First-principles data

At the DFT-PBEsol level, Pd2SrP4(100) surface [I4/mmm] (3.4 Å thick layer) shows a surface energy σ of 0.87 J/m^2.
At the DFT-PBEsol level, Ge6SiC(11-20) surface [R3m] (7.6 Å thick layer) shows an E_vac − E_CBM of 4.60 eV.
At the TM level, In3Fe [P42/mnm] (remark: doubtful: it includes the strain energy of another functional's geometry) shows a ΔH_f of 0.05 eV atom⁻¹.
According to DFT-PBEsol, Hf3ZrCo4Zn4 [Cm] has a theoretical VBM–CBM gap of 0.00 eV.
According to hybrid DFT (HSE06), Au3LaGe(010) surface [Cm] (9.7 Å thick layer) has an average DOS within approximately ±0.2 eV of the Fermi level of 0.313 states/eV per atom.
At the r2SCAN+rVV10 level, NiPdCo3(001) surface [Cmcm] (8.1 Å thick layer) (remark: doubtful: it includes the strain energy of another functional's geometry) shows a surface energy σ of 2.27 J/m^2.
At the AM05 level, Al(As) (q = 0) (next to 3 Al and 1 In) in AlInPAs [R3m] (32 atoms per supercell, pure elements as reference) (remark: doubtful: it includes the strain energy of another functional's geometry) shows an energy of formation of 3.08 eV.
According to SOGGA, ZnNiRhTa [I-4m2] (remark: doubtful: the average over energy may be far from the value at the Fermi level itself, and can even change the other way) has an average DOS within approximately ±0.4 eV of the Fermi level of 0.604 states/eV per atom.
According to PBE0, a neutral H interstitial in Mg3MnN3 [P-3] (42-atom cell) has a theoretical largest energy gap near the Fermi level of 2.042 eV, a theoretical highest occupied to lowest unoccupied eigenvalue gap of 2.042 eV, a total spin magnetic moment of the cell of 1 Bohr magnetons and a maximum spin magnetic moment on a single atom of 2.296 Bohr magnetons.
At the MS-PBEl level, Vac(O) (q = 0) (1-fold site) in W2InScO8 [P-3m1] (36 atoms per supercell, pure elements as reference) (remark: doubtful: it includes the strain energy of another functional's geometry) shows an energy of formation of 4.71 eV.
According to hybrid DFT (HSE06), Ti substituting for Si in Mg2SiO4 [Cmc21] (1 in 10) has an energy of substitution of -1.17 eV.
At the hybrid DFT (HSE06) level, Cd substituting for In (site 1 of 3) in In3GaAl3N7 [Cm] (1 in 6) shows a theoretical largest energy gap near the Fermi level of 1.081 eV and a theoretical highest occupied to lowest unoccupied eigenvalue gap of 0.000 eV.
According to DFT-PBEsol, Sb(S) (site 3 of 4) in Sn3Pb4S4Se3 [Cm] (substituted fraction x = 1/12) has a length of lattice vector a of 7.249 Å, a cell parameter along the b axis of 4.201 Å, a c of 24.15 Å, a ⟨d⟩ from the doped site to its 6 NNs of 3.052 Å and a volume change per atom of 0.756 %.
At the hybrid DFT (HSE06) level, Sn(Bi) (q = 0) in BiSn2SbSe5 [Cm] (36 atoms per supercell, pure elements as reference) (remark: doubtful: it includes the strain energy of another functional's geometry) shows an energy of formation of -0.08 eV.
According to DFT (r2SCAN), a (110) film of PdPt8 (slab thickness ca. 12 Å, Miller indices {100} in the underlying cubic lattice, Ni substitution at the outermost Pt positions) has a vacuum work function of 4.38 eV.
At the hybrid DFT (HSE06) level, the (10-10) surface of Ta2W9Mo [P-3m1] (7.8 Å film) shows a theoretical VBM–CBM gap of 0.00 eV.
At the hybrid DFT (HSE06) level, Vac(Nb) (q = 0) (site 1 of 2) in TiNb2SiC4 [P3m1] (32 atoms per supercell, pure elements as reference) (remark: doubtful: it includes the strain energy of another functional's geometry) shows an energy of formation of 4.10 eV.
At the r2SCAN+rVV10 level, Al4CoY2Ge2(101) surface [I4/mmm] (8.0 Å thick layer) shows a vacuum work function of 3.96 eV.
According to DFT (LDA), Hf2VSe4S2 [C2/m] (remark: doubtful: it includes the strain energy of another functional's geometry) has an energy relative to the composition-weighted average of VHf2Se6 and VHf2S6 in their P-31m forms of 1.637 meV atom⁻¹.
At the mBEEF level, Mg2Si(100) surface [P4/nmm] (4.1 Å thick layer) shows an IP of 3.18 eV.
At the hybrid DFT (HSE06) level, Hf substituting for Zr (14-fold site) in ZrCoSi2 [Immm] (1 in 8) shows an average DOS within approximately ±0.4 eV of the Fermi level of 0.259 states/eV per atom.
At the MACE-MPA-0 (machine-learned potential) level, IrVNbTi [F-43m] (remark: without LO-TO splitting) shows a highest optical phonon frequency at Γ of 227 cm⁻¹.
At the N12 level, Ru2Cr [Pnma] shows an average DOS within approximately ±0.4 eV of the Fermi level of 0.925 states/eV per atom.
According to DFT (r2SCAN), the (10-10) surface of Ti7Ni3 [P63mc] (13.5 Å film) has a vacuum work function of 3.34 eV.